DFT results

- tetragonal Sr3In2O6 in I4/mmm, #139, +1.5% equibiaxial strain in (001): DD-PBE0 theoretical band gap 2.52 eV